We ran HSE06 at r²SCAN's lattice on the (Ag_{Cd}–Na_{Cd}) defect complex in zinc-blende CdTe (F-43m) (charge 0, Cs symmetry, local vibrational mode: the 2nd highest of 4 found about its light atoms, mostly of atoms other than the defect's Na) (remark: may lie within the host's longitudinal optical band) and found that its vibrational wavenumber in the harmonic approximation using a cell with 64 sites and a single k point is 179 1/cm.

When antipolar orthorhombic (Pbca) Hf0.5Zr0.5O2 with Ce on 6.25% of the cation sites (clamped to the polar phase's (001) plane at +3% biaxial strain, in its own lowest orientation, one quasi-random Hf15Zr15Ce2O64 cell) is calculated with DFT (PBEsol) (remark: not checked against measurements), the energy relative to the polar orthorhombic Pca2_1 film is -17.5 meV per formula unit.